We ran PBEsol ΔSCF on r²SCAN+rVV10 geometries on an N atom (bonded to H, N and C) of intact adsorbed benzotriazole on hydroxylated anatase TiO2(001) at a terminal OH coverage of 4.7 nm⁻² (adsorbate coverage of 0.78 per nm²) (remark: not checked against measurements; the real surface's full reconstruction is left out) and found that its core-level N 1s binding-energy shift (relative to N bonded to H, C and N in gaseous benzotriazole) is -0.23 eV.
When an N atom (bonded to 4 Ga at 1.93 to 1.97 Å; 3.9 Å from the defect's centre; 1.4 Å into the GaN from the interface at the Ga face (0001) of GaN) at an O vacancy with added 2 F (charge 0; 0.9 Å into the amorphous SiO2 from the interface at the Ga face (0001) of GaN) in a stack of SiO2/GaN (polar faces) is calculated with HSE06 ΔSCF (remark: atoms' shifts narrowly missed their lab check; one small model of the interface), the N 1s XPS chemical shift relative to the average binding energy inside defect-free GaN is -0.14 eV.
When the silicon–nitrogen complex (Si_Hf–N_O) in hafnium orthosilicate [I41/amd, #141] (charge +1, atom: N with 1 O at 1.52 Å and 2 Si at 1.80 to 1.86 Å, part of the defect) is calculated with PBEsol ΔSCF on r²SCAN geometries (remark: such values missed their lab check), the N 1s core-level binding energy shift relative to substitutional N on the O site in charge state -1 is 4.32 eV.
When an N atom (bonded to 2 C and In; accepting an H bond from O) of intact adsorbed In(NMe2)3 on InGaZnO4 (amorphous, 6.9 surface OH per nm²) (adsorbate coverage of 0.86 per nm²) is calculated with r²SCAN ΔSCF on r²SCAN+rVV10 geometries (remark: not checked against measurements; one small patch, and a learned potential made the glass; the surface is metastable, as it has a lower form), the core-level N 1s binding-energy shift (relative to N bonded to 2 C and In in gaseous In(NMe2)3) is 0.27 eV, the initial-state part of the N 1s shift (relative to N bonded to 2 C and In in gaseous In(NMe2)3) is 1.21 eV and the final-state (screening) part of the N 1s shift (relative to N bonded to 2 C and In in gaseous In(NMe2)3) is -0.94 eV.
We ran HSE06 ΔSCF on an N atom (bonded to 3 Si at 1.68 to 1.81 Å; 2.8 Å from the defect's centre; 5.1 Å into the amorphous Si3N4 from the interface at the Ga face (0001) of GaN) at an N dangling bond (backed by two Si) (charge -1; 3.2 Å into the amorphous Si3N4 from the interface at the Ga face (0001) of GaN) in a stack of Si3N4/GaN (polar faces) (remark: atoms' shifts narrowly missed their lab check; one small model of the interface; the defect has rebonded away from its first site; includes this model's interface dipole) and found that its N 1s XPS chemical shift relative to the average binding energy inside defect-free GaN is -0.18 eV.
When an N atom (in NH2; bonded to 2 H, and to 2 Cu of the surface) of the adsorbed product of the step NH3 → NH2* + H* (NH3 dissociates at a bond to H) on bare Cu(110) (coverage 0.93 per nm²) is calculated with RPBE ΔSCF on r²SCAN+rVV10 geometries (remark: not checked against measurements; the product may have lower forms), the N 1s BE shift from N with 3 bonded H neighbors in NH3 vapor (WF of the adsorbate-free surface added) is -3.62 eV.
We ran PBEsol ΔSCF on r²SCAN+rVV10 geometries on an N atom (in C12H30N4W; bonded to 2 C and W, and to Ta of the surface) of reacted W(NtBu)2(NMe2)2 (split into C10H24N3W (on N and Ta) and C2H6N (on Ta)) on TaN(100) (cubic, clean, distorted) (adsorbate coverage of 0.65 per nm²) (remark: not checked against measurements; the thin slab distorts; the surface is metastable, as it has a lower form; the slab is probably too thin, so it may be 0.4 eV off; other products may be lower) and found that its core-level N 1s binding-energy shift (relative to N bonded to 2 C and W in gaseous W(NtBu)2(NMe2)2, after adding the adsorbate-free surface's work function) is -1.14 eV.
When an N atom (bonded to N and C, and to Hf of the surface) of intact adsorbed benzotriazole on fluorinated m-HfO2(-111) slab with 18.3 F atoms per nm² of surface (adsorbate coverage of 0.76 per nm²) is calculated with PBEsol ΔSCF on r²SCAN+rVV10 geometries (remark: not checked against measurements; the surface is metastable, as it has a lower form; a bond of the surface opens), the core-level N 1s binding-energy shift (relative to N bonded to N and C in gaseous benzotriazole) is 1.92 eV.
When an N atom (bonded to 2 H and C, and to La of the surface; donating 2 H bonds to O) of intact adsorbed aniline on hexagonal La2O3 with a bare (0001) surface (adsorbate coverage of 0.83 per nm²) is calculated with HSE06 ΔSCF on r²SCAN+rVV10 geometries (remark: not checked against measurements; a little less sure, as it converged slowly), the N 1s photoemission binding-energy shift ΔEb from the N site bonded to 2 H and C in an isolated aniline molecule is -1.15 eV.
When an N atom (bonded to 2 H and C, and to Ir of the surface; donating 2 H bonds to O) of intact adsorbed MeNH2 on Ir(111)-(2×2) with 0.25 ML of O in fcc sites (adsorbate coverage of 0.98 per nm²) is calculated with r²SCAN ΔSCF on r²SCAN+rVV10 geometries (remark: not checked against measurements), the core-level N 1s binding-energy shift (relative to N bonded to 2 H and C in gaseous MeNH2, after adding the adsorbate-free surface's work function) is 0.46 eV, the initial-state part of the N 1s shift (relative to N bonded to 2 H and C in gaseous MeNH2, after adding the adsorbate-free surface's work function) is 3.74 eV and the final-state (screening) part of the N 1s shift (relative to N bonded to 2 H and C in gaseous MeNH2, after adding the adsorbate-free surface's work function) is -3.28 eV.
We ran r²SCAN ΔSCF on r²SCAN+rVV10 geometries on an N atom (in C4H13N2OSn; bonded to 2 C and Sn, and to Zn of the surface) of the adsorbed product of the step O-Sn(NMe2)3* + H2O → O-Sn(NMe2)2(OH)* + HNMe2 (earlier: Sn(NMe2)4 binds at O-H and loses NMe2 as HNMe2) on hydroxylated wurtzite ZnO(0001) with a bridging OH density of 5.6 × 10¹⁴ cm⁻² (adsorbate coverage of 0.92 per nm²) (remark: not checked against measurements; the slab has an unscreened polarization field; the product may have lower forms) and found that its N 1s binding energy shift with respect to N bound to 2 C and one Sn in gas-phase TDMASn is -1.95 eV, its initial-state component of the N 1s chemical shift with respect to N with one Sn and 2 C neighbours in tetrakis(dimethylamido)tin(IV) vapour is -0.71 eV and its ΔBE_FS(N 1s) vs. N bonded to 2 C and Sn in gas-phase Sn(N(CH3)2)4 is -1.24 eV.
We ran r²SCAN ΔSCF on HSE06 geometries on an N atom (bonded to 3 Ga at 1.87 to 2.02 Å and 1 Al at 1.91 Å; 3.2 Å from the defect's centre; 1.0 Å into the Al0.25Ga0.75N from the interface at the Ga face (0001) of GaN) at an N vacancy (charge +3; 1.0 Å into the Al0.25Ga0.75N from the interface at the Ga face (0001) of GaN) in a stack of pseudomorphic Al0.25Ga0.75N on GaN(0001) (remark: atoms' shifts narrowly missed their lab check; one small model of the interface; the alloy is an ordered stand-in) and found that its XPS binding-energy shift of N 1s from the same atom's defect-free value is 1.24 eV.